Within PET-MAD-S 1.6 (machine-learned potential), trigonal MgHgBe2Te4 [P3m1] is found to have a lowest ω_opt(Γ) (< 0 if imaginary) of 23.22 cm⁻¹.